[HSE06 hybrid DFT] monoclinic Cr2Y2C3 (space group C2/m, no. 12), (010) surface, 5.0 Å thick (remark: doubtful: it includes the strain energy of another functional's geometry): surface energy γ = 2.0 J m-2
[PBE0] cubic WO3: theoretical largest energy gap near the Fermi level = 2.410 eV, theoretical E_gap (HOMO-LUMO) = 2.410 eV [measured: WO3 (P21/c): band gap = 2.72 eV]
[HSE06 hybrid DFT] hexagonal Co7Fe (space group P-6m2, no. 187), (11-20) surface, 4.9 Å thick (remark: doubtful: it includes the strain energy of another functional's geometry): surface energy γ = 1.5 J m-2
[optB88-vdW] Y2Pt3Cu (space group P63/mmc), (10-10) surface, 9.4 Å film (remark: doubtful: it includes the strain energy of another functional's geometry): surface energy γ = 1.8 J m-2
[DFT (PBEsol)] tetragonal Al4CuMo (space group P4/mmm, no. 123), Mn(Cu) defect, substitution level 1/4: ΔE_sub = 1.5 eV
[SevenNet-l3i5 (machine-learned potential)] α-Co (space group P6_3/mmc, no. 194), Sc(Co) defect, substitution level 1/36: ΔE_sub = -0.6 eV
[r2SCAN meta-GGA] trigonal GaCu2Ni3 (space group P-3m1, no. 164): cell parameter a = 3.980 Å, lattice constant c = 4.883 Å, ρ_calc = 9.243 g/cm³, average nearest-neighbor distance = 2.422 Å, separation of the closest pair of atoms = 2.421 Å
[HSE06 hybrid DFT] monoclinic InAg2Se2S (space group Cc, no. 9), (010) surface, 12.5 Å thick (remark: doubtful: it includes the strain energy of another functional's geometry): surface energy γ = 0.3 J m-2
[r2SCAN+rVV10] tetragonal PtLi2F6 (space group P4_2/mnm, no. 136), neutral V(Pt) defect, supercell size: 36 atoms: total magnetization of the cell = 4 μB, largest atomic spin magnetic moment = 0.498 μB
[DFT-LDA] tetragonal PbSr4O5 (space group I4, no. 79), neutral V(Pb) defect, vs. pure elements, 40 atoms/cell (remark: doubtful: it includes the strain energy of another functional's geometry): E_form = 2.2 eV
[r2SCAN meta-GGA] orthorhombic Pt3NbTi2 (space group Imma, no. 74), (001) surface, 5.9 Å thick: density of states N(E) averaged over approximately E_F ± 0.2 eV = 0.812 states/eV per atom, spin polarisation of the electronic states near the Fermi level = 1.70 %, largest atomic spin magnetic moment = 0.942 μB
[TM] orthorhombic NbW2TiO8 (space group Imm2, no. 44), (010) surface, 10.3 Å thick: work function = 4.2 eV